Simulation summary

G0W0@ωB97X-D3(BJ)//ωB97X-D3(BJ) run on gaseous C2F5CH=CH2, name: 3,3,4,4,4-pentafluoro-1-butene (remark: not checked against measurements) finished: IE of occupied level 12, numbered from the top with degenerate levels merged = 20.3 eV, IE of occupied level 13, numbered from the top with degenerate levels merged = 20.9 eV, IE of occupied level 14, numbered from the top with degenerate levels merged = 20.9 eV, IE of occupied level 15, numbered from the top with degenerate levels merged = 21.2 eV, IE of occupied level 16, numbered from the top with degenerate levels merged = 23.0 eV, IE of occupied level 17, numbered from the top with degenerate levels merged = 25.1 eV
DD-PBE0 on HSE06 geometries run on cassiterite (tin dioxide), Cd at the Sn position, charge -1, spin 1/2, about C2h symmetry, nucleus: Sn with 6 O at 1.98 to 2.08 Å, 3.89 Å from the atom with the most spin, mean of 2 alike finished: Voronoi spin population of the atom = 0.000 electrons
DFT-r2SCAN run on cation-codoped polar orthorhombic ZrO2 containing La (6.25% of cation sites) and Ta (6.25% of cation sites), (001) epitaxial film, biaxial strain of -2%, alloy modelled by one Zr28La2Ta2O64 SQS, spatially uniform switching via a tetragonal structure (remark: not checked against measurements) finished: transition-state energy for polarization switching, relative to the initial polar state = 29.0 meV per formula unit, energy offset of the reversed-polarization state from the starting state, without dopant migration = -7.1 meV per formula unit, Ps = ΔP/2 along the c axis = 55.5 μC cm⁻²
DFT-PBEsol run on zinc-blende-type AlN alloyed with Ga and Y at cation fractions of 4.17% and 4.17%, respectively, zero stress, one Al44Ga2Y2N48 special quasirandom structure (SQS) (remark: not checked against measurements) finished: ΔE vs. wurtzite (B4) = 47.6 meV per formula unit